r2SCAN run on Cd3S2Se (R3m) finished: C33 = 89.62 GPa, C44 = 13.92 GPa, VRH Poisson's ratio = 0.370, polycrystalline longitudinal sound velocity = 3.960 km s⁻¹, polycrystalline shear wave velocity = 1.797 km s⁻¹, ΘD (elastic) = 202.3 K
LMBJ run on Pb3ZnS4 (P-43m), at the lattice parameters of Pb3ZnSe4 finished: calculated band-gap energy = 1.5 eV
PET-OMAD-S+D3(BJ) (machine-learned potential) run on C7H10O5 (P21), at 1.5 GPa (remark: without LO-TO splitting) finished: highest phonon wavenumber at q = 0 (without LO–TO splitting) = 3080 cm⁻¹
r2SCAN+SOC run on AgInSb (I4mm) finished: mean density of states in a window of roughly ±0.2 eV centred on EF = 0.416 states/eV per atom, average Fermi velocity = 8.692 10⁵ m/s